{"compound": "Σ3 (111) symmetric tilt grain boundary about the [11̄0] axis in CsCl-type NiAl, with Co substituting for Al", "system": "1.76 at/nm² of solute", "method": "DFT (PBEsol)", "remark": "not checked against measurements", "E_seg at the most stable site vs. the same site type in bulk NiAl (negative if bound) [eV]": -0.07}